{"compound": "Sc2Sb2SeS2Te3", "system": "sheet", "method": "DFT-PBE", "remark": "doubtful: it includes the strain energy of another functional's geometry", "mixing enthalpy ΔH_mix with respect to Sc2Sb2Se3Te3 and Sc2Sb2S3Te3 in the same 2D structure [meV/atom]": -7.672}